ordered HfSe0.25S1.75, nanosheet by HSE06@PBE -> electron affinity (EA) 4.79 eV